Task: estimate the r²SCAN+rVV10 result for polar Pca2₁ Hf0.5Zr0.5O2 with anion-site N at 3.12% and charge-compensating O vacancies at 1.56% of the O sites (stress-free, one quasi-random Hf16Zr16O61N2 cell).
Answer: effective number of nearest neighbors of Hf 6.7, mean bond length of hafnium atoms 2.134 angstrom, effective number of nearest neighbors of Zr 6.6, mean bond length of zirconium atoms 2.144 angstrom, effective number of nearest neighbors of O 3.4 and mean bond length of oxygen atoms 2.138 angstrom

Q: What does transition-state theory on HSE06-D3(BJ)//r²SCAN+rVV10 give for the reaction O-H* + SiMe3(OMe) → O-SiMe3* + MeOH (SiMe3(OMe) = methoxytrimethylsilane) on amorphous HfO2 with 6.7 OH/nm² (1.19 nm² cell, gas at 10 Pa) (remark: r2SCAN+rVV10 missed its lab check on sticking probabilities; one patch of a glass that a learned potential made)?
A: The log10 of the net rate per site in s⁻¹ at 150 °C, for this reaction in the absence of competing ones is -1.6, the log10 of the net rate per site in s⁻¹ at 250 °C, for this reaction in the absence of competing ones is -1.1, the log10 of the net rate per site in s⁻¹ at 350 °C, for this reaction in the absence of competing ones is -1.4 and the log10 of the net rate per site in s⁻¹ at 450 °C, for this reaction in the absence of competing ones is -1.6.

Q: What does PBE0-D3(BJ)/SMD//B3LYP-D4 give for the Si(OH)3-OB(OH)2 + HF reaction in water (Si–O cleavage, borosilicate glass cluster model) (3 further explicit waters, etchant at 1 mol/L, associative path) (remark: this method missed its lab check; in ωB97M-V/SMD it lies below a neighboring minimum, so is no barrier from that side)?
A: The ΔG of TS2 vs. separated reactants (H transfer, 25 °C) is 28.8 kJ mol⁻¹ and the TS3 free energy vs. free reactants (Si-O bond rupture, 25 °C) is 34.3 kJ mol⁻¹.

Q: What does ωB97X-D3(BJ) give for gaseous Rh(acac)3⁻ (doublet, anion of: tris(acetylacetonato)rhodium)?
A: The center-to-ligand d_min(Rh–O) is 2.045 angstrom, the longest center-to-ligand Rh–O distance is 2.383 angstrom, the smallest O–Rh–O valence angle is 87 ° and the ∠(O–Rh–O)_max is 179 °.

Q: What does r²SCAN with half a core hole give for an O atom (neighbours Ga at 1.83 Å (which has 4 O), In at 2.12 Å (5 O), In at 2.14 Å (6 O); 3.62 Å from the defect) at an O vacancy (charge 0; the missing O was bonded to 2 In and 1 Ga; nearest metals Ga at 1.6 Å, In at 2.0 Å, In at 2.6 Å, In at 2.9 Å and In at 3.7 Å) in amorphous In-Ga-O with In:Ga = 3:1 (1 eV broadening, energy scale calibrated to ZnO's measured peak) (remark: such values missed their lab check; a learned potential made the glass)?
A: The O K-edge absorption threshold (taken at a cross-section of 0.25 Mb) is 531.75 eV, the normalized first moment of the O K-edge XAS spectrum over 528–548 eV is 538.58 eV, the O K-edge NEXAFS peak position (1st of 2) is 534.3 eV and the O K-edge NEXAFS peak energy (2nd peak out of 2) is 536.6 eV.

Task: estimate the r²SCAN+rVV10 result for the reaction Ru(EtCp)2 → C14H17Ru* + H* (by C-H scission; Ru(EtCp)2 = bis(ethylcyclopentadienyl)ruthenium) at a full inhibitor layer of ethanol (bound by EtOH → C2H5O* + ½ H2; 5.4 per nm²), less one molecule per cell, on bare Co(0001) surface (1.47 nm² cell) (remark: an unconfirmed saddle; the reference layer relaxed to a lower form).
Answer: reacting C–H bond distance at the saddle point 1.57 angstrom, reacting H–Co bond distance at the saddle point 1.57 angstrom and reacting C–Co bond distance at the saddle point 2.17 angstrom

Q: What does r²SCAN give for an In atom (neighbours O at 2.11, 2.11, 2.18 and 2.20 Å; H at 1.86 Å; nearest metal Zn at 3.03 Å; 1.86 Å from the defect) at an O vacancy holding one H (charge +1; as H on metal; the missing O was bonded to 2 In and 1 Zn; nearest metals Zn at 1.9 Å, In at 1.9 Å, In at 2.1 Å, Zn at 3.4 Å and Zn at 3.5 Å) in amorphous In-Zn oxide (In:Zn = 1:1) (remark: such values missed their lab check, which had only other elements; a learned potential made the glass)?
A: The indium-115 quadrupolar coupling C_Q is -160 MHz and the EFG asymmetry parameter η is 0.46.

Q: What does HSE06 on r²SCAN geometries give for a Ga atom (bonded to 5 O at 1.89 to 2.01 Å) in non-crystalline Ga2O3 (defect-free, quenched sample 1) (remark: such values missed their lab check; a learned potential made the glass)?
A: The ⁷¹Ga C_Q is 12.1 MHz.

Task: estimate the HSE06+rVV10 on r²SCAN+rVV10 geometries result for an isolated Sn atom on suspended single-layer h-BN with a V_B defect whose 3 nearest-neighbour atoms are replaced by O (where it lands, in a periodic sheet of 71 atoms).
Answer: E_HOMO − E_vac (atom side) -4.07 eV and LUMO level, with the atom-side vacuum level as zero -2.24 eV

Q: What does RPBE//rev-vdW-DF2 give for the surface reaction pentane-2,4-dionate(a) → CH3C(O)CHC(CH2)O(a) + H(a) over Co/Si-terminated CoSi(100) (acac: acetylacetonate) (remark: not checked against measurements)?
A: The ΔEr (each adsorbed species calculated separately) is 0.13 eV.

Q: What does r²SCAN give for an O atom (bonded to 2 Ga and 1 Zn; 2.74 Å from the defect) at an O vacancy holding two H (charge +2; as one H on metal and a hydroxyl; the missing O was bonded to 2 Ga and 1 Zn; nearest metals Ga at 1.8 Å, Zn at 1.9 Å, Ga at 2.4 Å, In at 2.8 Å and Zn at 3.6 Å) in a-InGaZnO4 model prepared by cooling at 270 K/ps (remark: not checked against measurements; a learned potential made the glass; includes a lasting rearrangement of the glass; without the cell's charged background, about 0.2 eV higher per unit of positive charge; with the core hole its sign may differ)?
A: The initial-state O 1s core-level binding energy shift relative to the O average in the defect-free film is -0.16 eV and the initial-state O 1s core-level shift (CLS) from the same atom's binding energy in the pristine structure is 0.31 eV.

Q: What does transition-state theory on rev-vdW-DF2//r²SCAN+rVV10 give for the reaction GeH3* → GeH2* + H* (decomposition of an adsorbed fragment; the group's H moves to a surface Ge atom that is bonded to its site, and its Ge atom bonds to a surface Ge atom that is bonded to its site) at neighbouring atoms of two dimers in one row (Ge-GeH3 and Ge-H) on otherwise clean Ge(001)-(2×1) surface (2.56 nm² cell) (remark: r2SCAN+rVV10 missed its lab check on barriers; a state with two lone dangling bonds may have a lower, spin-polarized form)?
A: The log10 k (k in s⁻¹) at 300 °C is 8.4, the log10 k (k in s⁻¹) at 400 °C is 8.9 and the log10 k (k in s⁻¹) at 500 °C is 9.4.

Q: What does r²SCAN ΔSCF on r²SCAN+rVV10 geometries give for an N atom (in C16H41N4Nb; bonded to H, 2 C and Nb; donating an H bond to O; N-C 1.48 to 1.50 Å, N-Nb 2.29 Å) of reacted Nb(NtBu)(NEt2)3 (turned into C16H41N4Nb (with H2 from the slab, on O)) on α-cristobalite SiO2(101) slab with single (Q3) silanols at a coverage of 4.9 nm⁻² (coverage 0.61 per nm²) (remark: its lab check passed, but had no case like this; other products may be lower)?
A: The EB(N 1s) (adsorbate-free surface E_vac = 0, calibrated to one experimental line) is 404.75 eV.

Task: estimate the ωB97M-V//ωB97X-D3(BJ) result for gaseous BH3(AsH3) (name: (arsine)trihydridoboron).
Answer: arsenic 4p content of the orbital containing the added electron in the fragmented negative ion 71 %, boron 2p content of the orbital containing the added electron in the fragmented negative ion 14 %, hydrogen 1s content of the orbital containing the added electron in the fragmented negative ion 12 % and r.m.s. radius of the captured electron's orbital in the anion after dissociation 2.1 angstrom

Q: What does HSE06-D3(BJ)//r²SCAN+rVV10 give for the reaction SiHCl3(g) → SiCl3* + H* (dissociative adsorption; SiCl3 goes to the Ge atom and H to the Si atom) at neighbouring atoms of two dimers in one row (bare Si and bare Ge) on bare Si(001)-2×1 surface (2.36 nm² cell) (remark: not checked against measurements)?
A: The reactant adsorption energy (negative if bound) is -0.59 eV.

Q: What does r²SCAN give for a complex of an interstitial H atom and a C vacancy (H_i–V_C) in 4H-carborundum (4H polytype, charge +3, on the C site with 4 Si at 1.89 Å) (remark: such values missed their lab check)?
A: The initial-state ΔBE(C 1s) vs. defect-free crystal (single atom at r = 2.9 Å from defect center) is 1.29 eV, the initial-state ΔEB(C 1s) w.r.t. perfect crystal (avg. of 2 atoms at r = 3.0 Å from defect center, lower-valued of 2 site types at this r) is 1.35 eV, the initial-state C 1s core-level binding energy shift relative to the pristine crystal for an atom 3.0 Å from the defect center (higher value of 2 inequivalent site types at that distance) is 1.46 eV, the initial-state C 1s core-level binding-energy shift relative to the perfect crystal, averaged over 3 atoms 3.1 Å from the defect center is 1.47 eV, the initial-state C 1s BE shift vs. pristine bulk (one atom at 3.2 Å from the defect center, lower-valued of 2 distinct environments there) is 1.45 eV and the C 1s BE(defective) − BE(pristine), initial state only, 2-atom mean for the higher-valued of 2 kinds of site at 3.2 Å from the defect centre is 1.53 eV.

Q: What does r²SCAN+rVV10 give for MoO2Cl2 adsorbed on a full inhibitor layer of bis(dimethylamino)dimethylsilane (bound by SiMe2(NMe2)2 + 2 H* → SiC4H13N* + C2H7N; 2.0 per nm²) on amorphous WO3 slab with a surface OH density of 4.1 per nm², modeling the native oxide on tungsten (1.46 nm² cell) (remark: one patch of a glass that a learned potential made)?
A: The shortest distance from the molecule's Mo to the surface's O is 2.13 angstrom, the precursor Mo height above the top non-hydrogen atom of the undisturbed layer is 0.3 angstrom and the net Bader charge of the adsorbed molecule is -0.16 e.

Q: What does HSE06 on r²SCAN+rVV10 geometries give for layered hexagonal GaN doped with 33.3 cat% La, held flat (clamped to the wurtzite phase's (0001) plane at +1% biaxial strain, one quasi-random Ga32La16N48 cell) (remark: not checked against measurements)?
A: The relative energy (wurtzite film = 0) is 285.5 meV per formula unit.

Q: What does harmonic transition-state theory on optB88-vdW//rev-vdW-DF2 give for O loss from NiO(MeC(NMe)2)* on Ni(111) giving Ni(MeC(NMe)2)* + O* (Me-amd: N,N'-dimethylacetamidinate) (remark: the same calculation in rev-vdW-DF2 missed its lab check on barriers)?
A: The lg(k_fwd/s⁻¹) at 200 °C is 9.3, the lg(k_fwd/s⁻¹) at 300 °C is 9.9, the lg(k_fwd/s⁻¹) at 400 °C is 10.4 and the log10 kb (s⁻¹ per site, unit coverages) at 300 °C is 11.8.

Task: estimate the RPBE + defect scattering theory result for Al1 Re2 in I4/mmm, no. 139 (remark: not checked against measurements).
Answer: Δρ0 per at.% excess Re, Re_Al antisite-compensated, dilute limit 21.9 uOhm cm and Δρ0 per at.% excess Al, Al_Re antisite-compensated, dilute limit 36.0 uOhm cm

Task: estimate the rev-vdW-DF2//r²SCAN+rVV10 result for the reaction O-H* + CoCp(CO)2 → O-Co(CO)2* + CpH (CoCp(CO)2 = dicarbonyl(cyclopentadienyl)cobalt) on amorphous Al2O3 with 7.2 OH/nm² (1.11 nm² cell) (remark: r2SCAN+rVV10 missed its lab check on barriers; includes a surface proton's move; one patch of a glass that a learned potential made; the slab has a lower form).
Answer: activation energy from the adsorbed state 1.47 eV

Task: estimate the r²SCAN+rVV10//rev-vdW-DF2 result for cyclo[CH2CH2CH2CH2CH2CH2CHCH]* → cyclo[CH2CH2CH2CHCH2CH2CHCH]* + H* on Al/Ir-terminated IrAl(110) (remark: not checked against measurements).
Answer: ΔEr (each adsorbed species calculated separately) 0.36 eV

Q: What does r²SCAN give for oxygen interstitial (O_i) in a-In-Ga-Zn-O with In:Ga:Zn = 1:1:2 (charge -1, with O bonded to Ga at 1.91 Å, Ga at 1.93 Å, Zn at 2.02 Å, Zn at 2.02 Å) (remark: a learned potential made the glass)?
A: The Bader charge on that O atom is -1.31 e.

Q: What does binary-encounter-Bethe (BEB) theory on Hartree-Fock orbitals with an ωB97M-V threshold give for gaseous SiH3(CF3) (name: (trifluoromethyl)silane) (remark: not checked against measurements)?
A: The Maxwellian electron-impact ionization rate coefficient at Te = 2 eV is 4.5e-17 m³/s, the Maxwellian electron-impact ionization rate coefficient at Te = 3 eV is 5.8e-16 m³/s, the Maxwellian electron-impact ionization rate coefficient at Te = 5 eV is 5.5e-15 m³/s and the Maxwellian electron-impact ionization rate coefficient at Te = 10 eV is 3.9e-14 m³/s.

Q: What does PBE0-D3(BJ)/SMD//B3LYP-D4 give for aqueous hydrolysis of the silicon–nitrogen bond by H2O in silicon nitride modeled as the Si(NH2)(OH)2-NHSiH3 cluster (3 further explicit waters, in pure water, associative path) (remark: this method missed its lab check)?
A: The Gibbs free energy of the product complex relative to the separated reactants at 25 °C is -30.6 kJ mol⁻¹.

Q: What does r²SCAN give for an O atom (bonded to 2 In and 2 Zn; 2.91 Å from the defect) at an O vacancy holding two H (charge 0; as two H on metals; the missing O was bonded to 3 In; nearest metals In at 2.0 Å, In at 2.4 Å, In at 2.5 Å, In at 2.6 Å and In at 3.1 Å) in In-Ga-Zn oxide (amorphous, 5:1:6 metal atomic ratio) (remark: such values missed their lab check; a learned potential made the glass; includes a lasting rearrangement of the glass)?
A: The nuclear quadrupole coupling constant C_Q of ¹⁷O is 1.22 MHz and the EFG asymmetry parameter η is 0.89.

Task: estimate the r²SCAN + T-matrix and Boltzmann transport result for an interstitial W atom (W_i) in AlN (aluminium nitride) (neutral, averaged over directions) (remark: this method missed its lab check).
Answer: threshold defect concentration (10% decrease in lattice thermal conductivity κ_lat, 300 K) 1.6e+18 per cm³ and threshold defect concentration (50% decrease in lattice thermal conductivity κ_lat, 300 K) 2.1e+19 per cm³

Task: estimate the HSE06 result for a near-interface Ga dangling bond backed by three N, SiO2 on the polar faces of Al0.25Ga0.75N (0.5 Å into the Al0.25Ga0.75N from interface 1, the metal face, (0001), of Al0.25Ga0.75N against SiO2) (remark: one site in one model; shallow levels aren't counted).
Answer: charge state with minimum formation energy at the Al0.25Ga0.75N VBM 1 e and stable charge state for the Fermi level at the Al0.25Ga0.75N conduction band minimum -1 e

Task: estimate the RPBE//rev-vdW-DF2 result for chlorine adatom on the (110) face of NiAl with both aluminum and nickel in the terminating layer (remark: the same calculation in rev-vdW-DF2 missed its lab check on binding energies).
Answer: harmonic-oscillator adsorption free energy at 10 Pa, 200 °C -1.80 eV, harmonic-oscillator adsorption free energy at 10 Pa, 300 °C -1.60 eV and harmonic-oscillator adsorption free energy at 10 Pa, 400 °C -1.40 eV

Q: What does HSE06 give for interstitial C near the interface of SiO2 on 4H-SiC(11-20) (6.4 Å into the 4H-SiC from interface 1, bonded to 1 C + 2 Si at charge +2, bonded to 1 C + 3 Si at charge -2) (remark: one site in one model)?
A: The total spin magnetization in charge state 0 is 2 μ_B, the shortest bond length of the C atom, to C, charge state 0 is 1.369 angstrom, the IAO-based partial atomic charge on C at total charge 0 is -0.64 e and the Hirshfeld spin on the main spin-bearing atom, C, q = 0 is 0.56 μ_B.

Q: What does RPBE ΔSCF on r²SCAN+rVV10 geometries give for a surface Mo atom (bonded to O and 10 Mo, and to O and C of the adsorbate; 1.1 Å below the adsorbate-free surface's top heavy atom) beside reacted tricarbonyl(1,3-cyclohexadiene)ruthenium (split into C8H8O2Ru (on Mo and O) and CO (on Mo)) on Mo(110) with half a monolayer of O adsorbed at three-fold hollows in a (2×1) pattern (coverage 0.89 per nm²) (remark: its lab check passed, but had no case like this; other products may be lower)?
A: The binding energy of the Mo 3d5/2 photoemission line (zero at the Fermi level, calibrated using one measured line) is 228.23 eV and the XPS chemical shift of Mo 3d5/2 from the substrate component is 0.33 eV.

Task: estimate the HSE06 result for molecular O2 trapped interstitially in an amorphous In/Ga/Zn oxide, In:Ga:Zn = 3:1:1 (at a site beside a void where it rests at charge 0 as a triplet O2 molecule, with O bonded to In at 2.59 Å, and O bonded to no metal, Fermi level at the conduction band minimum, against O2 gas) (remark: a learned potential made the glass; not checked against measurements, and a related check on crystals missed; without dispersion; one site in one model).
Answer: defect formation energy E^f[X^q] for q = 0 1.24 eV